Calculated properties

HfGeO4 (space group No. 119); CHGNet 0.3.0 (machine-learned potential); lowest zone-centre optic mode frequency (negative when imaginary): 110.6 1/cm
Nb2CaO6 (space group No. 136), -3.6% biaxial (001) strain at constant perpendicular cell length; DFT (r2SCAN) (remark: doubtful); energy difference ΔE with respect to the unstrained lattice: 45.49 meV/atom